{"formula": "delta-Pd2Al3", "sg": "P-3m1", "case": "Ta substituting for Al (6-fold site), 1 in 27", "xc": "DFT-HSE06", "DOS within ~0.4 eV of EF [states/eV per atom]": 0.208}